Computed values

Q: What does DFT-r2SCAN give for antisite In on the Ga sublattice in ZnGaInO<sub>4</sub> (space group P2/m, monoclinic) (Ga and Zn ordered in rows, charge 0, atom: In with 5 O at 2.07 to 2.22 Å, part of the defect)?
A: The Bader charge of In (ground state) is 1.89 e.

Task: estimate the DFT-r2SCAN result for Be on the In site in bixbyite In<sub>2</sub>O<sub>3</sub> (charge -1, on the In site with 6 O at 2.13 to 2.23 Å, atom: In with 6 O at 2.09 to 2.23 Å, 4.1 Å from the defect).
Answer: Bader charge of In (ground state) 1.94 e and change in the Bader charge of In (from the perfect crystal) 0.00 e

Q: What does r2SCAN+rVV10 give for one In atom on suspended single-layer 1H-WSe<sub>2</sub> containing one W vacancy (at its adsorption site for approach from above)?
A: The Bader charge of In is 0.63 e, the Hirshfeld moment of In is 0.01 μB, the net spin moment is 1 μB and the shortest In-Se distance is 2.86 Å.

Q: What does DFT-r2SCAN give for interstitial H adjacent to a missing As atom in CuAu-I ordered In<sub>0.5</sub>Ga<sub>0.5</sub>As (ordered model with indium and gallium on alternate (001) planes (actual alloy mostly disordered), defect charge +2)?
A: The Bader charge of In (mean over 2 atoms 2.2 Å from the defect's centre) is 0.74 e, the Bader charge of Ga (mean over 2 atoms 3.4 Å from the defect's centre) is 0.62 e, the Bader charge of As (mean over 6 atoms 4.0 Å from the defect's centre) is -0.68 e, the Bader charge of As (mean over 4 atoms 4.4 Å from the defect's centre) is -0.69 e and the Bader charge of Ga (one atom 4.6 Å from the defect's centre) is 0.68 e.

Task: estimate the DFT-r2SCAN result for an extra In atom in amorphous SiO2 of low density (charge +1, mean over cells) (remark: the glass is a bond-switching model).
Answer: Bader charge of In (at the start of migration) 0.93 e, net spin moment (at the start of migration) 0 μB, distance from In to its nearest atom (at the start of migration) 2.74 Å and strain energy of the glass (at the start of migration) 0.27 eV

Q: What does DFT-r2SCAN give for an extra In atom in amorphous Al3O3N (charge 0, mean over cells' lowest sites) (remark: a learned potential made the glass; charge or spin leaves the guest in some cells)?
A: The Bader charge of In is 0.56 e and the net spin moment is 1 μB.

Q: What does DFT-r2SCAN give for Sb on the In site in zinc blende InP (charge +2, atom: In with 4 P at 2.54 to 2.63 Å, 4.2 Å from the defect)?
A: The Bader charge of In (ground state) is 0.82 e and the change in the Bader charge of In (from the perfect crystal) is 0.00 e.

Q: What does DFT-r2SCAN give for In substituting for Rh at the unstable stacking fault for 1/6[11-2] slip on (111) in Rh (space group Fm-3m, cubic)?
A: The Bader charge of In (on the site nearest the fault plane) is 0.79 e, the distance from In to its nearest atom (on the site nearest the fault plane) is 2.688 Å, the Bader charge of In (far from the fault) is 0.81 e, the distance from In to its nearest atom (far from the fault) is 2.729 Å and the relaxation volume (far from the fault) is 5.3 Å³.